compound  space group  functional  atomic volume [A^3/atom]
Rb₂K₂Pb₂SnSi  Amm2  r²SCAN  42
Pb₂CaNSb  P4/mmm  PET-OMat-S (machine-learned potential)  25